{"formula": "clean Ir(111)", "case": "surface Ir atom (bonded to 9 Ir, and to S of the adsorbate; 0.1 Å above the adsorbate-free surface's top heavy atom) beside intact adsorbed MeSH, surface coverage 0.98 nm⁻²", "xc": "PBEsol ΔSCF on r²SCAN+rVV10 geometries", "remark": "its lab check passed, but had no case like this", "Ir 4f7/2 binding energy (referenced to the Fermi level, calibrated to one measured line) [eV]": 60.68, "Ir 4f7/2 binding energy shift relative to the substrate peak [eV]": -0.12}